Calculated properties

compound  case  theory  magnetic moment within the SiH2F's atomic spheres (at 11.8 fs) [μB]  magnetic moment within the SiH2F's atomic spheres (at 23.8 fs) [μB]  magnetic moment within the SiH2F's atomic spheres (at 38.8 fs) [μB]  magnetic moment within the SiH2F's atomic spheres (at 55.3 fs) [μB]  magnetic moment within the SiH2F's atomic spheres (at 77.8 fs) [μB]  magnetic moment within the SiH2F's atomic spheres (at 109.3 fs) [μB]
H-passivated Si(110) (initially one H per top-layer Si) with HF added at a coverage of 3.2 nm⁻²  recoil ejection of SiH2F from the surface, 5.3 eV center-of-mass recoil of SiH2F along the outward normal, with its Si atom 0.95 Å below the highest atom and 1 Si-Si bond to the substrate, cell area 1.25 nm², T = 0 K, one trajectory  r²SCAN molecular dynamics  0.00  0.00  0.00  0.00  0.00  0.33